First-principles data

fluorinated β-Ga2O3(010) with 11.6 F/nm², ligand transfer F* + SiF3Cl → Cl* + SiF4, which hands Cl to a top Ga atom (originally bonded to 3 F and 2 O), 1.37 nm² cell | r²SCAN+rVV10 (remark: the surface is metastable, as it has a lower form) | chlorine-gallium distance in the transition-state geometry, for the bond that forms 2.33 Å | silicon-fluorine distance in the transition-state geometry, for the bond that forms 1.75 Å | r(Si-Cl) at the TS, bond broken 2.32 Å | lower bound on ν‡, the imaginary frequency at the saddle point 75 cm-1